Simulation summary

Crystal & Symmetry & System & Method & Calculated band gap [eV] \\
\hline
Hg4Se3S & P-43m & in the unit cell of Cd4Se3S & PBEsol0 & 0.56 \\